DFT results

formula; space group; theory; theoretical min. direct gap [eV]
Ti2TcGa; F-43m; r²SCAN; 0.05
SnBr3 (tin bromide); R-3, rhombohedral; HSE; 2.03
RhTe6Cl3; R-3c, rhombohedral; HSE; 1.82
ZrSn2O6 (zirconium tin oxide); P42/mnm, tetragonal; HSE; 4.33
CrV3AsSe3; Pm; HSE; 1.21
RhAsSe3; R-3, rhombohedral; HSE; 0.29
K3V3O8; P-3m1; r2SCAN+U; 1.43
Rb2AgNbS4; Fddd; HSE; 2.87